Computed values

PBEsol at r2SCAN's lattice run on α-Al2O3 (R-3c), C on Al's site next to La on Al's site, charge 0, C1 symmetry finished: mean C–O distance (defect C to 2 O neighbours) = 1.339 Å